Calculated properties

scandium metaphosphate [Cc, monoclinic] by r²SCAN -> ρ 2.70 g/cm3, signed distance to the hull of all other phases (positive above) 8 meV per atom, atomisation energy per atom 5.74 eV atom⁻¹ [lab value: ScP3O9 (I-43d): density 2.53 g/cm³ (calculated from X-ray cell)]
GaAlN2 [P3m1] by r2SCAN+rVV10 -> ρ 4.77 g/cm3, signed distance to the hull of all other phases (positive above) 8 meV per atom, atomisation energy per atom 5.28 eV atom⁻¹
La$_{2}$SiN$_{3}$ [Cmce, orthorhombic] by HSEsol -> ρ 6.67 g/cm3, signed distance to the hull of all other phases (positive above) 25 meV per atom
Lu$_{2}$Se [P6$_{3}$/mmc, hexagonal] by PBEsol -> ρ 9.60 g/cm3, signed distance to the hull of all other phases (positive above) 53 meV per atom, electronic density of states at the Fermi level N(E$_{F}$) 0.84 per eV per atom
K$_{2}$PdF$_{5}$ [P4/mmm, tetragonal] by r²SCAN -> ρ 3.27 g/cm3, signed distance to the hull of all other phases (positive above) 25 meV per atom
Bi$_{3}$TaO$_{7}$ [P-1, triclinic] by r2SCAN+rVV10 -> ρ 8.87 g/cm3, signed distance to the hull of all other phases (positive above) 76 meV per atom, atomisation energy per atom 5.16 eV atom⁻¹ [lab value: Bi3TaO7 (phase not stated): density 9.327 g/cm³ (from XRD lattice parameters)]
Rh2FeSn [I4/mmm] by r²SCAN -> ρ 10.57 g/cm3, signed distance to the hull of all other phases (positive above) -22 meV per atom, atomisation energy per atom 5.09 eV atom⁻¹, electronic density of states at the Fermi level N(E$_{F}$) 0.26 per eV per atom
Al$_{10}$Si$_{2}$O$_{19}$ [Pm, monoclinic] by r²SCAN -> ρ 3.02 g/cm3, signed distance to the hull of all other phases (positive above) 75 meV per atom, atomisation energy per atom 6.38 eV atom⁻¹ [lab value: Al5SiO9.5 (alloy, mullite, Pbam): density 3.1 g/cm³ (single crystal, 298 K)]
NaTiF4 [Pbcn] by r2SCAN+U -> ρ 3.08 g/cm3, signed distance to the hull of all other phases (positive above) -24 meV per atom
LiAg6Cd [C2/m] by r²SCAN -> ρ 9.21 g/cm3, signed distance to the hull of all other phases (positive above) 2 meV per atom, atomisation energy per atom 2.57 eV atom⁻¹, electronic density of states at the Fermi level N(E$_{F}$) 0.27 per eV per atom
SbSeS5 [P1] by r2SCAN+rVV10 -> ρ 3.03 g/cm3, signed distance to the hull of all other phases (positive above) 106 meV per atom, atomisation energy per atom 2.99 eV atom⁻¹
zincblende magnesium sulphide by r²SCAN -> ρ 2.06 g/cm3, signed distance to the hull of all other phases (positive above) 31 meV per atom, atomisation energy per atom 3.98 eV atom⁻¹ [lab value: MgS (Fm-3m): cohesive energy 185 kcal/mol (298 K); MgS (cubic, Fm-3m): density 2.68 g/cm³ (theoretical density)]
CaMg5O6 [C2/m] by r²SCAN -> ρ 3.54 g/cm3, signed distance to the hull of all other phases (positive above) 66 meV per atom, atomisation energy per atom 5.25 eV atom⁻¹
HgBeSe2 [I-42d] by r2SCAN+rVV10 -> ρ 6.92 g/cm3, signed distance to the hull of all other phases (positive above) 31 meV per atom, atomisation energy per atom 3.08 eV atom⁻¹
C$_{8}$N$_{2}$F$_{4}$ [C2, monoclinic] by r2SCAN+rVV10 -> ρ 1.70 g/cm3, signed distance to the hull of all other phases (positive above) 425 meV per atom, atomisation energy per atom 5.65 eV atom⁻¹
Y$_{6}$WO$_{12}$ [R-3, rhombohedral] by r2SCAN+rVV10 -> ρ 5.93 g/cm3, signed distance to the hull of all other phases (positive above) -10 meV per atom, atomisation energy per atom 7.28 eV atom⁻¹ [lab value: Y6WO12 (Fm-3m): density 6000 kg/m³]
Y4RhGa3 [Pmm2] by r²SCAN -> ρ 5.97 g/cm3, signed distance to the hull of all other phases (positive above) 39 meV per atom, atomisation energy per atom 4.56 eV atom⁻¹, electronic density of states at the Fermi level N(E$_{F}$) 0.87 per eV per atom
KTiNbO$_{5}$ [Pnma, orthorhombic] by r2SCAN+rVV10 -> ρ 3.90 g/cm3, signed distance to the hull of all other phases (positive above) 20 meV per atom, atomisation energy per atom 6.37 eV atom⁻¹
Y2InGe2 [P4/mbm] by optB86b-vdW -> ρ 6.45 g/cm3, signed distance to the hull of all other phases (positive above) 7 meV per atom, electronic density of states at the Fermi level N(E$_{F}$) 0.47 per eV per atom
PtGa [P2$_{1}$3, cubic] by r²SCAN -> ρ 14.78 g/cm3, signed distance to the hull of all other phases (positive above) 32 meV per atom, atomisation energy per atom 4.94 eV atom⁻¹, electronic density of states at the Fermi level N(E$_{F}$) 0.21 per eV per atom
ZrTa$_{5}$C$_{5}$ [C2/m, monoclinic] by PBEsol -> ρ 13.25 g/cm3, signed distance to the hull of all other phases (positive above) 34 meV per atom, electronic density of states at the Fermi level N(E$_{F}$) 0.30 per eV per atom
Zr$_{5}$ZnSb$_{3}$ [P6$_{3}$/mcm, hexagonal] by r²SCAN -> ρ 7.80 g/cm3, signed distance to the hull of all other phases (positive above) -65 meV per atom, atomisation energy per atom 4.99 eV atom⁻¹, electronic density of states at the Fermi level N(E$_{F}$) 0.42 per eV per atom
Cu$_{2}$Mg(PO$_{4}$)$_{2}$ [P1, triclinic] by r2SCAN+U+rVV10 -> ρ 4.06 g/cm3, signed distance to the hull of all other phases (positive above) 0 meV per atom
ReOs$_{3}$Si$_{4}$ [R3, rhombohedral] by r²SCAN -> ρ 13.44 g/cm3, signed distance to the hull of all other phases (positive above) 42 meV per atom, atomisation energy per atom 6.67 eV atom⁻¹, electronic density of states at the Fermi level N(E$_{F}$) 0.45 per eV per atom